Simulation summary

- ordered Sn₀.₂₅Ge₀.₇₅ [P3m1], neutral V_{Ge} (next to 4 Ge), 36-atom cell: DFT (r2SCAN) density of states within about 0.4 eV of the Fermi level 0.179 states/eV per atom
- TaNb₂TiSi₄ [Pmm2], neutral V_{Ti}, 32-atom cell: optB88-vdW density of states within about 0.4 eV of the Fermi level 0.492 states/eV per atom
- WMoGe2Si2 [Cmmm], Sb substituting for Ge, 1 in 12: DFT (PBE) density of states within about 0.4 eV of the Fermi level 0.215 states/eV per atom
- GeSe₂ (germanium diselenide) [P3̄m1], neutral Oᵢ, 27-atom cell: DFT (PBE) density of states within about 0.4 eV of the Fermi level 0.269 states/eV per atom
- orthorhombic NiGe [Pnma]: DFT (PBE) density of states within about 0.4 eV of the Fermi level 0.341 states/eV per atom
- CsCl-type HgLi: RPBE density of states within about 0.4 eV of the Fermi level 0.316 states/eV per atom
- Hf₅Ge₃ [P6₃/mcm], Al_{Ge}, 8.33% Al: DFT (PBE) density of states within about 0.4 eV of the Fermi level 0.517 states/eV per atom
- SnCu₂Ag [P6̄m2], Ge_{Sn}, 1 in 8: DFT (PBEsol) density of states within about 0.4 eV of the Fermi level 0.414 states/eV per atom
- YHg [Pm-3m], neutral Hg interstitial, 32-atom cell: DFT (r2SCAN) density of states within about 0.4 eV of the Fermi level 0.708 states/eV per atom
- CoMnNa₂As₂ [P4̄m2], neutral V_{Mn}, 24-atom cell: DFT (PBEsol) (remark: doubtful) density of states within about 0.4 eV of the Fermi level 0.526 states/eV per atom, spin polarisation near the Fermi level 5.33 %, net spin moment of the cell 2.277 μB, largest spin moment on one atom 2.334 μB
- Sn₆Ge₃Si₅ [P1], Al_{Sn} (site 5 of 6), 1 in 12: DFT (r2SCAN) (remark: doubtful) density of states within about 0.4 eV of the Fermi level 0.091 states/eV per atom
- WNbS₂Se₂, As_{Se} (next to 2 Nb and 1 W) in a sheet, under +1.6% of biaxial strain in its plane, 25% As: DFT (PBEsol) density of states within about 0.4 eV of the Fermi level 0.535 states/eV per atom
- ZnIrHfCa [F4̄3m], neutral Ir_{Zn}, 32-atom cell: DFT (PBEsol) density of states within about 0.4 eV of the Fermi level 0.541 states/eV per atom
- NbWSe4 [Pmma]: PBE+D3(BJ) density of states within about 0.4 eV of the Fermi level 0.462 states/eV per atom
- NbVGa6 [C2/m], neutral Ga vacancy (next to 8 Ga, 2 Nb and 2 V), 24-atom cell: DFT (PBE) density of states within about 0.4 eV of the Fermi level 0.383 states/eV per atom
- CrCs₂S₂ [Ibam], Br_{S}, 25% Br: DFT (PBEsol) (remark: doubtful) density of states within about 0.4 eV of the Fermi level 0.271 states/eV per atom, spin polarisation near the Fermi level 97.07 %
- ordered Zr₀.₅Ti₀.₅N [P3m1]: optB86b-vdW density of states within about 0.4 eV of the Fermi level 0.297 states/eV per atom
- SnCu₃ [P6₃/mmc], Ag_{Cu}, 1 in 18: DFT (PBEsol) density of states within about 0.4 eV of the Fermi level 0.260 states/eV per atom
- Co₄YLu [F4̄3m], neutral V_{Co}, 24-atom cell: DFT (PBE) density of states within about 0.4 eV of the Fermi level 1.148 states/eV per atom, spin polarisation near the Fermi level -52.04 %, net spin moment of the cell 13.48 μB, largest spin moment on one atom 1.112 μB
- Si₂CGe [R3m]: DFT (PBE) density of states within about 0.4 eV of the Fermi level 0.263 states/eV per atom
- WTi7N8 [P-3m1], neutral Ti vacancy (site 1 of 3), 32-atom cell: DFT (r2SCAN) density of states within about 0.4 eV of the Fermi level 0.464 states/eV per atom
- Ta6SnGe [Pm-3], Si substituting for Ge, 1 in 4: DFT-LDA (remark: doubtful) density of states within about 0.4 eV of the Fermi level 0.891 states/eV per atom
- rock-salt ZrN [Fm-3m], C substituting for N, 1 in 16: r2SCAN+rVV10 density of states within about 0.4 eV of the Fermi level 0.307 states/eV per atom
- Ti₃C₂F [P4̄m2]: DFT (r2SCAN) density of states within about 0.4 eV of the Fermi level 0.656 states/eV per atom
- VNb2TaO8 [Cmm2], neutral Nb vacancy (site 2 of 2), 24-atom cell: WC density of states within about 0.4 eV of the Fermi level 0.280 states/eV per atom, spin polarisation near the Fermi level 55.91 %, net spin moment of the cell 2.998 μB, largest spin moment on one atom 1.073 μB
- Pt₃IrGe₂Si₂ [Pm]: DFT (r2SCAN) density of states within about 0.4 eV of the Fermi level 0.244 states/eV per atom
- TlCsBr₃ [Pm3̄m]: RPBE density of states within about 0.4 eV of the Fermi level 0.237 states/eV per atom
- half-Heusler MgCuSb [F-43m], Hg substituting for Cu, 1 in 8: LAK density of states within about 0.4 eV of the Fermi level 0.141 states/eV per atom
- GaGdMg [P6̄2m], Si_{Ga} (next to 6 Gd and 3 Mg), 16.7% Si: optB86b-vdW+U (remark: doubtful) density of states within about 0.4 eV of the Fermi level 0.413 states/eV per atom, spin polarisation near the Fermi level 28.14 %
- AlW₂Si₃ [P4mm], Sn_{Si} (next to 4 Al, 1 Si and 5 W), 1 in 12: optB88-vdW density of states within about 0.4 eV of the Fermi level 0.342 states/eV per atom
- ReTaS₂Te₂ [Imm2]: DFT (PBEsol) density of states within about 0.4 eV of the Fermi level 0.482 states/eV per atom
- CoPt2NiSi2 [R3m], Zn substituting for Si (next to 1 Co, 3 Ni and 3 Pt), 25% Zn: DFT (PBEsol) density of states within about 0.4 eV of the Fermi level 0.712 states/eV per atom, spin polarisation near the Fermi level -12.55 %, net spin moment of the cell 0.474 μB, largest spin moment on one atom 0.374 μB